Computed values

clean Ru(0001), surface Ru atom (bonded to 9 Ru, and to C of the adsorbate; level with the adsorbate-free surface's top heavy atom; one of 3 alike) beside reacted ZnMe2 (split into CH3Zn (on Ru) and CH3 (on Ru)), surface concentration Γ = 0.99 nm⁻² by r2SCAN ΔSCF on r2SCAN+rVV10 geometries (remark: its lab check passed, but had no case like this; other products may be lower) → core-level Ru 3d5/2 binding energy (from the Fermi level, calibrated to one measured line) 279.78 eV, core-level Ru 3d5/2 binding-energy shift (relative to the substrate's own line) -0.22 eV, initial-state part of the Ru 3d5/2 shift (relative to the substrate's own line) -0.17 eV, final-state (screening) part of the Ru 3d5/2 shift (relative to the substrate's own line) -0.05 eV
pristine RuAl (110) facet, surface Ru atom (bonded to H, 6 Al and 4 Ru, and to C and N of the adsorbate; 0.2 Å above the adsorbate-free surface's top heavy atom) beside reacted Ta(NMe2)5 (split into C8H24N4Ta (on Al and Ru), C2H5N (on Al and Ru) and H (on Ru)), surface concentration Γ = 1.00 nm⁻² by RPBE ΔSCF on r2SCAN+rVV10 geometries (remark: its lab check passed, but had no case like this; its calibration, in a metal, may not carry over; other products may be lower) → core-level Ru 3d5/2 binding energy (from the Fermi level, calibrated to one measured line) 279.61 eV